Computed values

With DD-r²SCAN, we obtain for diffusion of the As_{P}-V_{P} complex in zinc-blende InP in F-43m, No. 216 (path: the lowest for long-range travel, charge -1) (remark: a rival form or path lies close; the same calculation in r2SCAN missed its lab check) a migration volume (positive if pressure raises the barrier) of 7.1 Å3, a lowest slope of migration energy vs. tensile biaxial strain in the (001) plane among hop orientations of -128 meV/%, a maximum ∂Em/∂ε_biax over orientations, (001) plane, tensile strain positive of 120 meV/%, a minimum strain derivative of the migration barrier over orientations, uniaxial stress along [110] (tensile strain positive) of -103 meV/% and a maximum strain derivative of the migration barrier over orientations, uniaxial stress along [110] (tensile strain positive) of 98 meV/%.

Calculations on Ta migration by the vacancy mechanism in Au in Fm-3m (path: the lowest for long-range travel, on Au's site, paired with a vacancy of Au) with DFT-r2SCAN (remark: the same calculation in PBEsol missed its lab check) yield a migration volume (positive if pressure raises the barrier) of 4.0 Å3, a lowest slope of migration energy vs. tensile biaxial strain in the (111) plane among hop orientations of -36 meV/%, a maximum ∂Em/∂ε_biax over orientations, (111) plane, tensile strain positive of -6 meV/%, a minimum strain derivative of the migration barrier over orientations, uniaxial stress along [100] (tensile strain positive) of -74 meV/% and a maximum strain derivative of the migration barrier over orientations, uniaxial stress along [100] (tensile strain positive) of 33 meV/%.

Calculations on diffusion of the Ti_{Ca}-V_{Ca} complex in fluorite CaF2 (path: the lowest for long-range travel, charge 0) with DFT-HSE06 (remark: a rival form or path lies close; not checked against measurements) yield a migration volume (positive if pressure raises the barrier) of 8.2 Å3, a lowest slope of migration energy vs. tensile biaxial strain in the (001) plane among hop orientations of -98 meV/%, a maximum ∂Em/∂ε_biax over orientations, (001) plane, tensile strain positive of -3 meV/%, a minimum strain derivative of the migration barrier over orientations, uniaxial stress along [110] (tensile strain positive) of -85 meV/% and a maximum strain derivative of the migration barrier over orientations, uniaxial stress along [110] (tensile strain positive) of 83 meV/%.

Calculations on migration of the N interstitial in zinc-blende GaAs (path: the lowest for long-range travel, charge -1) with DFT-PBEsol (remark: the same calculation in r2SCAN missed its lab check) yield a migration volume (positive if pressure raises the barrier) of 5.2 Å3, a lowest slope of migration energy vs. tensile biaxial strain in the (001) plane among hop orientations of -45 meV/%, a maximum ∂Em/∂ε_biax over orientations, (001) plane, tensile strain positive of 16 meV/%, a minimum strain derivative of the migration barrier over orientations, uniaxial stress along [110] (tensile strain positive) of -33 meV/% and a maximum strain derivative of the migration barrier over orientations, uniaxial stress along [110] (tensile strain positive) of 48 meV/%.

Calculations on migration of the Mn interstitial in rhombohedral perovskite AlLaO3 (path: the lowest for long-range travel, charge +2) with DFT-HSE06 (remark: rough, as the host's stress is far from linear; a rival form or path lies close; not checked against measurements) yield a migration volume (positive if pressure raises the barrier) of 2.4 Å3.

With DFT-r2SCAN, we obtain for Ti migration by the vacancy mechanism in wurtzite BeO in P63mc (path: the lowest for long-range travel within one plane, on Be's site, paired with a vacancy of Be, charge 0) (remark: a rival form or path lies close; not checked against measurements) a migration volume (positive if pressure raises the barrier) of 3.9 Å3, a dE_m/dε for in-plane biaxial strain, (001) plane (ε > 0 in tension) of -230 meV/%, a minimum strain derivative of the migration barrier over orientations, uniaxial stress along [100] (tensile strain positive) of -157 meV/% and a maximum strain derivative of the migration barrier over orientations, uniaxial stress along [100] (tensile strain positive) of -7 meV/%.

Calculations on migration of the S interstitial in rutile SnO2 in P42/mnm, No. 136 (path: the lowest for long-range travel along one line, charge +2) with DFT-PBEsol (remark: a rival form or path lies close; not checked against measurements) yield a migration volume (positive if pressure raises the barrier) of -3.3 Å3, a dE_m/dε for in-plane biaxial strain, (001) plane (ε > 0 in tension) of -19 meV/%, a minimum strain derivative of the migration barrier over orientations, uniaxial stress along [100] (tensile strain positive) of -50 meV/% and a maximum strain derivative of the migration barrier over orientations, uniaxial stress along [100] (tensile strain positive) of 43 meV/%.

With DFT-HSE06, we obtain for In migration by the interstitial mechanism in zinc-blende GaP in F-43m (path: the lowest for long-range travel, charge +1) (remark: a rival form or path lies close; not checked against measurements) a migration volume (positive if pressure raises the barrier) of -0.7 Å3, a lowest slope of migration energy vs. tensile biaxial strain in the (001) plane among hop orientations of -3 meV/%, a maximum ∂Em/∂ε_biax over orientations, (001) plane, tensile strain positive of 20 meV/%, a minimum strain derivative of the migration barrier over orientations, uniaxial stress along [110] (tensile strain positive) of -39 meV/% and a maximum strain derivative of the migration barrier over orientations, uniaxial stress along [110] (tensile strain positive) of 50 meV/%.

Calculations on diffusion of the Cl_{O}-V_{O} complex in alpha-quartz GeO2 in P3121, No. 152 (path: the lowest for long-range travel along one line, charge +3) with DFT-PBEsol (remark: the pair may not be bound; a rival form or path lies close; depends on the cell's size; not checked against measurements) yield a migration volume (positive if pressure raises the barrier) of -19.8 Å3, a dE_m/dε for in-plane biaxial strain, (001) plane (ε > 0 in tension) of 27 meV/%, a minimum strain derivative of the migration barrier over orientations, uniaxial stress along [100] (tensile strain positive) of -77 meV/% and a maximum strain derivative of the migration barrier over orientations, uniaxial stress along [100] (tensile strain positive) of 73 meV/%.